Simulation summary

With PBE0, we obtain for orthorhombic BaHo2CuO5 (Pnma, no. 62) (remark: 4f levels left out) a calculated band gap of 4.5 eV.

Calculations on thiospinel CuV2S4 with r2SCAN+rVV10 yield a cohesive energy of 4.77 eV per atom.